Computed values

Q: What does RPBE give for Co substituting for Si at the Σ11 (113)[1-10] symmetric tilt grain boundary in fluorite CoSi2 (solute concentration per unit boundary area: 1.07 nm⁻²) (remark: not checked against measurements)?
A: The most-stable-site segregation energy, bulk CoSi2 same-site reference, negative when bound is -1.02 eV.